Simulation summary

crystal & space group & theory & cell volume per atom [Å3/atom] \\
\hline
O3 S1 Te2 & P1, No. 1 & r2SCAN+rVV10 & 20 \\